First-principles data

Cs$_{4}$Au$_{2}$PBi [No. 38] by TPSS → atomic volume 40.6 A^3/atom